DFT results

formula  symmetry  case  theory  remark  result
alpha-Al$_2$O$_3$  No. 167  H–F complex (H$_{i}$–F$_{O}$), spin magnetic moments of 0 and 1 μB in charge states +2 and +1, respectively, metastable in charge state +2  DD-r2SCAN  one charge is never the lowest (negative U); the pair isn't bound at some charges; one vibration describes it poorly; from an extrapolated curve; such values missed their lab check  Huang–Rhys factor in charge state +1, starting from the geometry of charge state +2 61
α-quartz SiO$_2$  -  vacancy–F complex (v$_{O}$–F$_{O}$), overall spin moment 0 μB when the defect charge is +1, 1 μB when it is 0  r2SCAN  one vibration describes it poorly; such values missed their lab check  Huang–Rhys factor in charge state +1, starting from the geometry of charge state 0 40; ħΩ (charge +1, +1/0 configuration coordinate) 45 meV; Huang–Rhys factor in charge state 0, starting from the geometry of charge state +1 60; ħΩ (charge 0, +1/0 configuration coordinate) 36 meV; emission FWHM at 0 K for hole capture in charge state 0 0.61 eV